Calculated properties

Mo3Al (Pm-3n), vacancy-mediated migration of Sb, starting from Sb on Mo's site and a vacancy of Mo, whose lowest pair has Sb moved to Al's site / r2SCAN / magnetic moment of Sb in the lowest-energy state 0 μB / defect relaxation volume in the ground state 1.8 Å3 / closest Sb-Al contact in the lowest-energy structure 2.77 Å / closest Sb-Mo contact in the lowest-energy structure 2.78 Å